rhombohedral SbNi2GaO6 in #146 / SCAN+rVV10 / heat of formation: -1.68 eV atom⁻¹